Calculated properties

Bi substituting for Au in δ-AuSn (P63/mmc) (1 in 16) was studied in r2SCAN, where its lattice constant a equals 4.390 Å, its lattice constant c equals 5.677 Å, its mean distance from the doped site to its 8 nearest neighbours equals 3.054 Å and its change in volume per atom equals 2.869 %.

Within LDA, neutral V_K (13-fold site) in Ag1 Cl2 K5 O2 (Cmmm) (30 atoms per supercell, pure elements as reference) (remark: doubtful: it includes the strain energy of another functional's geometry) is found to have a formation energy of 2.94 eV.

Within PET-OMat-S+D3(BJ) (machine-learned potential), Sb2S2Te (R-3m) is found to have an elastic constant C44 of 32.20 GPa and a Poisson's ratio (Hill average) of 0.309.

Within rev-vdW-DF2, the (100) facet of Co1 Ni1 (Pnma) (8.5 Å thin film) is found to have a density of states within about 0.2 eV of the Fermi level of 1.259 states/eV per atom, a spin polarisation near the Fermi level of -73.49 % and a largest spin moment on one atom of 1.834 μB.